{"formula": "PbGe14Si", "sg": "#156", "case": "at 3 GPa", "xc": "r2SCAN+rVV10", "DOS within ~0.4 eV of EF [states/eV per atom]": 0.106}
{"formula": "Cr2B", "sg": "#70", "case": "+3.6% biaxial strain in the (001) plane, other dimensions held", "xc": "PBEsol", "DOS within ~0.4 eV of EF [states/eV per atom]": 0.872, "energy difference ΔE with respect to the unstrained lattice [meV per atom]": 51.55, "mean biaxial stress (tension positive) [GPa]": 23.03}
{"formula": "MgCu4P2", "sg": "#136", "xc": "EV93", "remark": "doubtful", "DOS within ~0.4 eV of EF [states/eV per atom]": 0.137}
{"formula": "HfZrTi6N8", "sg": "Fmmm", "xc": "r2SCAN", "DOS within ~0.4 eV of EF [states/eV per atom]": 0.395}
{"formula": "ZrIrCuAl", "sg": "#216", "xc": "WC", "DOS within ~0.4 eV of EF [states/eV per atom]": 0.611}
{"formula": "PdNbSe", "sg": "#198", "case": "on the lattice of PdSbSe", "xc": "r2SCAN", "DOS within ~0.4 eV of EF [states/eV per atom]": 1.059}
{"formula": "WO2", "sg": "#60", "case": "on the lattice of TiO2", "xc": "TASK", "DOS within ~0.4 eV of EF [states/eV per atom]": 0.231}
{"formula": "AuIn2", "sg": "#62", "case": "+1.6% biaxial strain in the (100) plane, other dimensions held", "xc": "AM05", "DOS within ~0.4 eV of EF [states/eV per atom]": 0.406}
{"formula": "La2Co2PbGe3Si2", "sg": "#5", "xc": "SOGGA11", "DOS within ~0.4 eV of EF [states/eV per atom]": 0.401}
{"formula": "Ir8Ni3", "sg": "#12", "case": "at 2.5 GPa", "xc": "WC", "DOS within ~0.4 eV of EF [states/eV per atom]": 1.186}
{"formula": "MgCoNi3O8", "sg": "#166", "case": "+3% biaxial strain in the (11-20) plane", "xc": "vdW-DF-cx", "DOS within ~0.4 eV of EF [states/eV per atom]": 0.697}
{"formula": "ZrW2MoSe3S5", "sg": "#6", "case": "+1% uniaxial strain along [100]", "xc": "rev-vdW-DF2", "DOS within ~0.4 eV of EF [states/eV per atom]": 0.311, "energy difference ΔE with respect to the unstrained lattice [meV per atom]": 0.984, "σ (uniaxial, tension positive) [GPa]": 1.633}
{"formula": "Hf2Ti2Cr3N7", "sg": "#160", "xc": "PBEsol", "DOS within ~0.4 eV of EF [states/eV per atom]": 0.330, "spin polarisation of the electronic states near the Fermi level [%]": -21.40, "largest atomic spin magnetic moment [μ_B]": 2.171}
{"formula": "Ti4CoNi3Si4", "sg": "Pm", "xc": "LDA", "DOS within ~0.4 eV of EF [states/eV per atom]": 0.672}
{"formula": "Hf6PtSn", "sg": "#148", "xc": "r2SCAN", "DOS within ~0.4 eV of EF [states/eV per atom]": 0.890}
{"formula": "Hf6NO", "sg": "#147", "xc": "AM05", "DOS within ~0.4 eV of EF [states/eV per atom]": 0.553}